Calculated properties

When In2AsN [P-4m2] is calculated with AM05 (remark: doubtful: it includes the strain energy of another functional's geometry), the excess enthalpy over a mechanical mixture of F-43m InAs and F-43m InN is 203.2 meV/atom.